Computed values

Calculations on Pb2FeOsO6 in Imma with HSE06 (remark: the magnetic order is undecided) yield a net magnetization of 0.0 μ_B/atom. Calculations on cubic FeCo2Ni in Fm-3m, cubic with r2SCAN yield a shear modulus G of 87 GPa and a modulus of elasticity of 227 GPa.